Computed values

According to MACE-MPA-0 (machine-learned potential), Ti5Ga (Cmmm) has a softest optical mode frequency at q = 0 (negative if unstable) of 125.5 cm-1. According to r²SCAN, TlCu7 (Fm-3m) has an E_form of 0.17 eV atom⁻¹. At the LDA level, NaHSe (P21/m) shows a calculated lowest direct bandgap of 2.332 eV. At the GGA-PBEsol level, Ga4As3Bi (Amm2) (Pm ordering) shows an electronic DOS in a window of about ±0.4 eV centered on the Fermi energy of 0.061 states/eV per atom and an energy relative to the Amm2 ordering of 0.000 meV per atom.